{"formula": "purple gold (AuAl2)", "sg": "Fm-3m, No. 225", "case": "C at a vacancy of Au near Au on Al's site", "xc": "PBEsol", "remark": "not checked against measurements", "formation energy referenced to C substituting for Al [eV]": -1.75}